First-principles data

With rev-vdW-DF2, we obtain for gaseous Ga2(C7H13N2)2(Me)4 (C7H13N2 has SMILES CC(C)[N-]C1=NCCC1) (from the crystal structure (P21/c, Z = 2, primitive cell), Al-analogue packing assumed (hypothetical)) a lowest harmonic wavenumber of 8 cm-1.